compound; symmetry; case; functional; remark; result
amorphous In-Ga-Zn-O (In:Ga:Zn = 3:1:2); -; "O atom (bonded to 4 Zn; 3.54 Å from the defect) at an O vacancy (charge +2; the missing O was bonded to 2 In and 2 Zn; nearest metals Zn at 1.9 Å, In at 2.2 Å, In at 2.3 Å, Zn at 2.5 Å and In at 3.6 Å)"; r²SCAN; "not checked against measurements; a learned potential made the glass; without the cell's charged background, about 0.2 eV higher per unit of positive charge; with the core hole its sign may differ"; "O 1s binding energy shift in the initial-state approximation, relative to the O mean in the pristine film 0.26 eV; defect-induced initial-state shift in the O 1s binding energy of the same atom -0.17 eV"
substitutional O₂ on the S site in freestanding single-layer 1T-SnS₂; -; -; r2SCAN+rVV10; not checked against measurements; ΔHf of the neutral defect from O₂ gas and α-S -2.45 eV
Au adatom on Cu(100); -; -; r2SCAN+rVV10; -; "adatom–Cu bond length (shortest) at the most stable site 2.53 Å; adatom height at the lowest-energy site, relative to the outermost atom of the clean surface 1.80 Å; net Bader charge at the lowest-energy adsorption site -0.40 e; magnitude of the adatom's Hirshfeld magnetic moment (spin only) at the lowest-energy site 0.00 Bohr magnetons"
the reaction Mo(N(CH3)2)4* → Mo(CH3NCH2)(N(CH3)2)3* + H* on Mo(110) precovered with 11.4 Si per nm²; -; 1.75 nm² cell; harmonic transition-state theory on optB88-vdW//rev-vdW-DF2; "the same calculation in rev-vdW-DF2 missed its lab check on clean surfaces' barriers; includes a transfer of charge that depends on the cell, and is probably overstated; may be too fast, as any rise to the separated fragments isn't counted"; "decadic logarithm of the forward rate coefficient in s⁻¹ at 200 °C 7.5; decadic logarithm of the forward rate coefficient in s⁻¹ at 300 °C 8.3; decadic logarithm of the forward rate coefficient in s⁻¹ at 400 °C 8.9"
R-stacked bilayer H-MoTe₂ along the AbA BcB → AbA CaC sliding path; -; at +1% biaxial strain, sites lettered from the bottom, anions in capitals; r2SCAN+rVV10; this method missed its lab check; Frenkel–Kontorova soliton width for a shear wall 3.49 nm
gaseous SeHCl; -; name: chlorohydridoselenium; r2SCAN-D4//ωB97X-D3(BJ); this method's mean absolute error is over its lab check's limit; adiabatic electron affinity 1.86 eV
amorphous phase of InGaZnO₄ (3 K/ps quench); -; "Ga atom (neighbours O at 1.78, 1.80 and 1.81 Å; nearest metal Ga at 2.58 Å; 1.83 Å from the defect) at an O vacancy (charge +1; the missing O was bonded to 3 Ga; nearest metals Ga at 1.8 Å, Ga at 2.0 Å, Ga at 2.4 Å, Ga at 2.8 Å and Zn at 3.4 Å)"; LAK on r2SCAN geometries; "not checked against measurements; a learned potential made the glass; the isotropic part lacks core polarization; this form is never the stable one in HSE06"; "A_iso(⁶⁹Ga) 119 MHz; principal value of A(⁶⁹Ga) with the smallest magnitude 64.0 MHz; ⁶⁹Ga hyperfine principal value (intermediate in magnitude) 74.0 MHz; principal value of A(⁶⁹Ga) with the largest magnitude 219 MHz"
free-standing h-BN monolayer with one hexagonal ring removed and its 6 rim atoms each terminated with one H, plus one Bi adatom; -; at the transition state for passing through; r2SCAN+rVV10; -; "atom-to-midplane distance of the sheet 0.48 Å; atoms-in-molecules (AIM) charge on Bi 0.40 e; Hirshfeld moment on Bi 0.82 Bohr magnetons; total magnetisation 1 Bohr magnetons; minimum Bi–B separation 2.40 Å; minimum Bi–N separation 2.41 Å"
Ir adatom on free-standing h-BN monolayer with one 90°-rotated bond (Stone-Wales defect); -; where it lands from above; r2SCAN+rVV10; "this method missed its lab check; the atom heals the defect"; height above the mid-plane of the sheet 2.14 Å
diamond cubic Si; Fd-3m; Zn on Si's site next to interstitial O, charge 0, C2v symmetry, local vibrational mode: the only one; r²SCAN; -; "harmonic frequency 755 cm-1; harmonic wavenumber for a supercell of 64 lattice sites with single-k-point sampling 754 cm-1; harmonic LVM frequency with the defect's ¹⁶O replaced by ¹⁸O 721 cm-1"
SnCuLa; P6₃/mmc; r2SCAN structure; LAK + Boltzmann transport with a constant mean free path; "the same calculation in r2SCAN missed its lab check; the mean Hall coefficient's sign depends on the scattering that is assumed; so anisotropic that a polycrystal's value can lie far from the mean"; "ordinary Hall coefficient R0 at 295 K in a weak field parallel to a (negative for electron-like carriers) -6.65 ×10⁻¹⁰ m³/C; low-field ordinary Hall coefficient RH at 295 K for B ∥ c -2.07 ×10⁻¹⁰ m³/C; low-field ordinary Hall constant at 295 K, averaged over field directions (positive if hole-like) -5.12 ×10⁻¹⁰ m³/C"
the Σ3 (110) twist grain boundary in diamond-cubic C; -; -; HSE06; not checked against measurements; separation energy 7.08 J m-2
reaction Ni(tmeda)Cl2* → Ni(tmeda)Cl* + Cl* on Ni-terminated δ-Ni2Si(100) (axes b < a < c); -; tmeda: tetramethylethylenediamine; optB88-vdW//rev-vdW-DF2; this method puts whole depositions too far uphill; ΔrE for separately adsorbed species -1.18 eV
In₃AgZr₅; P6₃/mcm; r2SCAN structure; r2SCAN with spin–orbit coupling + Boltzmann transport with a constant mean free path; "the same calculation in r2SCAN missed its lab check; a component's sign depends on the scattering that is assumed; so anisotropic that a polycrystal's value can lie far from the mean"; "ordinary Hall coefficient R0 at 295 K in a weak field parallel to a (negative for electron-like carriers) 0.647 ×10⁻¹⁰ m³/C; low-field ordinary Hall coefficient RH at 295 K for B ∥ c 5.55 ×10⁻¹⁰ m³/C; low-field ordinary Hall constant at 295 K, averaged over field directions (positive if hole-like) 2.28 ×10⁻¹⁰ m³/C"
wz-AlN with a cation-site Er concentration of 4.17%; -; stress-free, one quasi-random Al46Er2N48 cell; r2SCAN+rVV10; -; "V per cation 21.24 Å³; ratio of lattice constants c/a 1.597; u_avg (wurtzite internal parameter) 0.3825"
vacuum-separated Hf₀.₅Zr₀.₅O₂ (-111) slab containing 3 cation layers and constructed from the monoclinic structure (space group P21/c); -; Hf and Zr in alternate planes, in-plane lattice relaxed, with areas as cut, bare; r2SCAN+rVV10; "not checked against measurements; the k-mesh can miss a band edge"; "ionization energy averaged over both surfaces 6.92 eV; E_vac − E_CBM averaged over both faces 2.78 eV; computed electronic band gap (counting any surface states) 4.13 eV"